DFT-PBEsol run on Ni2In3Co2 [R3m] finished: enthalpy of formation = 0.39 eV atom⁻¹